gaseous HOCH2CH2OH, name: ethylene glycol
functional: binary-encounter-Bethe (BEB) theory on G0W0 levels//ωB97X-D3(BJ)
remark: not checked against measurements
total electron ionization cross section at 12 eV: 0.132 Å²
total electron ionization cross section at 15 eV: 0.809 Å²
total electron ionization cross section at 20 eV: 2.58 Å²
total electron ionization cross section at 30 eV: 5.59 Å²
total electron ionization cross section at 50 eV: 8.44 Å²
total electron ionization cross section at 70 eV: 9.30 Å²

gaseous SiHF2I, name: difluoroiodosilane
functional: binary-encounter-Bethe (BEB) theory on G0W0 levels//ωB97X-D3(BJ)
remark: not checked against measurements
total electron ionization cross section at 12 eV: 0.428 Å²
total electron ionization cross section at 15 eV: 1.60 Å²
total electron ionization cross section at 20 eV: 3.66 Å²
total electron ionization cross section at 30 eV: 6.83 Å²
total electron ionization cross section at 50 eV: 9.30 Å²
total electron ionization cross section at 70 eV: 9.84 Å²

gaseous SiH3(CH2SiMe3), name: (trimethylsilylmethyl)silane
functional: binary-encounter-Bethe (BEB) theory on G0W0 levels//ωB97X-D3(BJ)
remark: not checked against measurements
total electron ionization cross section at 12 eV: 0.449 Å²
total electron ionization cross section at 15 eV: 2.76 Å²
total electron ionization cross section at 20 eV: 7.97 Å²
total electron ionization cross section at 30 eV: 15.0 Å²
total electron ionization cross section at 50 eV: 20.0 Å²
total electron ionization cross section at 70 eV: 20.6 Å²

gaseous BH3(PMe3), name: trihydrido(trimethylphosphine)boron
functional: binary-encounter-Bethe (BEB) theory on G0W0 levels//ωB97X-D3(BJ)
remark: not checked against measurements
total electron ionization cross section at 12 eV: 0.679 Å²
total electron ionization cross section at 15 eV: 2.36 Å²
total electron ionization cross section at 20 eV: 6.36 Å²
total electron ionization cross section at 30 eV: 11.9 Å²
total electron ionization cross section at 50 eV: 16.0 Å²
total electron ionization cross section at 70 eV: 16.6 Å²

gaseous IrFCl3, name: trichlorofluoroiridium
functional: binary-encounter-Bethe (BEB) theory on Hartree-Fock orbitals with an ωB97M-V threshold
remark: not checked against measurements; its ionization threshold is unsure
total electron ionization cross section at 12 eV: 0.0554 Å²

gaseous SnBrI3, name: bromotriiodotin
functional: binary-encounter-Bethe (BEB) theory on G0W0 levels//ωB97X-D3(BJ)
remark: not checked against measurements
total electron ionization cross section at 12 eV: 2.25 Å²
total electron ionization cross section at 15 eV: 7.11 Å²
total electron ionization cross section at 20 eV: 13.5 Å²
total electron ionization cross section at 30 eV: 20.6 Å²
total electron ionization cross section at 50 eV: 24.3 Å²
total electron ionization cross section at 70 eV: 23.8 Å²

gaseous Y(NCO)3, name: tris(isocyanato)yttrium
functional: binary-encounter-Bethe (BEB) theory on Hartree-Fock orbitals with an ωB97M-V threshold
remark: not checked against measurements
total electron ionization cross section at 12 eV: 0.107 Å²
total electron ionization cross section at 15 eV: 1.34 Å²
total electron ionization cross section at 20 eV: 3.77 Å²
total electron ionization cross section at 30 eV: 8.59 Å²
total electron ionization cross section at 50 eV: 13.3 Å²
total electron ionization cross section at 70 eV: 15.0 Å²

gaseous CoCl3, name: cobalt trichloride
functional: binary-encounter-Bethe (BEB) theory on G0W0 levels//ωB97X-D3(BJ)
remark: not checked against measurements
total electron ionization cross section at 12 eV: 0.0459 Å²
total electron ionization cross section at 15 eV: 1.54 Å²
total electron ionization cross section at 20 eV: 4.52 Å²
total electron ionization cross section at 30 eV: 8.51 Å²
total electron ionization cross section at 50 eV: 11.9 Å²
total electron ionization cross section at 70 eV: 12.7 Å²

gaseous HfCl2(OH)2, name: dichlorodihydroxohafnium
functional: binary-encounter-Bethe (BEB) theory on G0W0 levels//ωB97X-D3(BJ)
remark: not checked against measurements
total electron ionization cross section at 12 eV: 0.101 Å²
total electron ionization cross section at 15 eV: 2.01 Å²
total electron ionization cross section at 20 eV: 5.45 Å²
total electron ionization cross section at 30 eV: 10.1 Å²
total electron ionization cross section at 50 eV: 13.9 Å²
total electron ionization cross section at 70 eV: 14.8 Å²

gaseous GaH2Br, name: bromodihydridogallium
functional: binary-encounter-Bethe (BEB) theory on G0W0 levels//ωB97X-D3(BJ)
remark: not checked against measurements
total electron ionization cross section at 12 eV: 0.372 Å²
total electron ionization cross section at 15 eV: 1.78 Å²
total electron ionization cross section at 20 eV: 3.88 Å²
total electron ionization cross section at 30 eV: 6.35 Å²
total electron ionization cross section at 50 eV: 8.04 Å²
total electron ionization cross section at 70 eV: 8.20 Å²

gaseous SbCl2(OMe), name: dichloro(methoxo)antimony
functional: binary-encounter-Bethe (BEB) theory on G0W0 levels//ωB97X-D3(BJ)
remark: not checked against measurements
total electron ionization cross section at 12 eV: 0.319 Å²
total electron ionization cross section at 15 eV: 2.32 Å²
total electron ionization cross section at 20 eV: 6.05 Å²
total electron ionization cross section at 30 eV: 11.1 Å²
total electron ionization cross section at 50 eV: 15.1 Å²
total electron ionization cross section at 70 eV: 15.8 Å²

gaseous NH2Cl, name: chloroamine
functional: binary-encounter-Bethe (BEB) theory on G0W0 levels//ωB97X-D3(BJ)
remark: not checked against measurements
total electron ionization cross section at 12 eV: 0.174 Å²
total electron ionization cross section at 15 eV: 0.863 Å²
total electron ionization cross section at 20 eV: 2.20 Å²
total electron ionization cross section at 30 eV: 4.16 Å²
total electron ionization cross section at 50 eV: 5.83 Å²
total electron ionization cross section at 70 eV: 6.19 Å²

gaseous Ga(O)H, name: hydridooxogallium
functional: binary-encounter-Bethe (BEB) theory on G0W0 levels//ωB97X-D3(BJ)
remark: not checked against measurements
total electron ionization cross section at 12 eV: 0.339 Å²
total electron ionization cross section at 15 eV: 1.05 Å²
total electron ionization cross section at 20 eV: 2.22 Å²
total electron ionization cross section at 30 eV: 3.74 Å²
total electron ionization cross section at 50 eV: 5.12 Å²
total electron ionization cross section at 70 eV: 5.51 Å²

gaseous RuHCl2, name: dichlorohydridoruthenium
functional: binary-encounter-Bethe (BEB) theory on Hartree-Fock orbitals with an ωB97M-V threshold
remark: not checked against measurements
total electron ionization cross section at 12 eV: 0.0901 Å²
total electron ionization cross section at 15 eV: 1.33 Å²

gaseous InH3(AsH3), name: (arsine)trihydridoindium
functional: binary-encounter-Bethe (BEB) theory on G0W0 levels//ωB97X-D3(BJ)
remark: not checked against measurements
total electron ionization cross section at 12 eV: 0.848 Å²
total electron ionization cross section at 15 eV: 2.39 Å²
total electron ionization cross section at 20 eV: 5.15 Å²
total electron ionization cross section at 30 eV: 8.54 Å²
total electron ionization cross section at 50 eV: 10.9 Å²
total electron ionization cross section at 70 eV: 11.1 Å²

gaseous LaCl3(NMe3), name: trichloro(trimethylamine)lanthanum
functional: binary-encounter-Bethe (BEB) theory on G0W0 levels//ωB97X-D3(BJ)
remark: not checked against measurements
total electron ionization cross section at 12 eV: 0.959 Å²
total electron ionization cross section at 15 eV: 4.56 Å²
total electron ionization cross section at 20 eV: 10.6 Å²
total electron ionization cross section at 30 eV: 19.0 Å²
total electron ionization cross section at 50 eV: 25.8 Å²
total electron ionization cross section at 70 eV: 27.0 Å²

gaseous SiH(OMe)3, name: trimethoxysilane
functional: binary-encounter-Bethe (BEB) theory on G0W0 levels//ωB97X-D3(BJ)
remark: not checked against measurements
total electron ionization cross section at 12 eV: 0.213 Å²
total electron ionization cross section at 15 eV: 1.53 Å²
total electron ionization cross section at 20 eV: 5.01 Å²
total electron ionization cross section at 30 eV: 10.6 Å²
total electron ionization cross section at 50 eV: 15.7 Å²
total electron ionization cross section at 70 eV: 17.0 Å²

gaseous NbF5(PMe3), name: pentafluoro(trimethylphosphine)niobium
functional: binary-encounter-Bethe (BEB) theory on Hartree-Fock orbitals with an ωB97M-V threshold
remark: not checked against measurements
total electron ionization cross section at 12 eV: 0.244 Å²
total electron ionization cross section at 15 eV: 0.766 Å²
total electron ionization cross section at 20 eV: 3.33 Å²
total electron ionization cross section at 30 eV: 9.39 Å²
total electron ionization cross section at 50 eV: 15.5 Å²
total electron ionization cross section at 70 eV: 17.7 Å²

gaseous MnCl3, name: manganese trichloride
functional: binary-encounter-Bethe (BEB) theory on Hartree-Fock orbitals with an ωB97M-V threshold
remark: not checked against measurements; its ionization threshold is unsure
total electron ionization cross section at 12 eV: 0.0364 Å²

gaseous SbOF, name: fluorooxoantimony
functional: binary-encounter-Bethe (BEB) theory on G0W0 levels//ωB97X-D3(BJ)
remark: not checked against measurements
total electron ionization cross section at 12 eV: 0.128 Å²
total electron ionization cross section at 15 eV: 0.795 Å²
total electron ionization cross section at 20 eV: 2.23 Å²
total electron ionization cross section at 30 eV: 4.31 Å²
total electron ionization cross section at 50 eV: 6.18 Å²
total electron ionization cross section at 70 eV: 6.74 Å²

gaseous ReO2F2, name: difluorodioxorhenium
functional: binary-encounter-Bethe (BEB) theory on G0W0 levels//ωB97X-D3(BJ)
remark: not checked against measurements
total electron ionization cross section at 12 eV: 0.0744 Å²
total electron ionization cross section at 15 eV: 0.335 Å²
total electron ionization cross section at 20 eV: 1.89 Å²
total electron ionization cross section at 30 eV: 4.78 Å²
total electron ionization cross section at 50 eV: 7.78 Å²
total electron ionization cross section at 70 eV: 8.96 Å²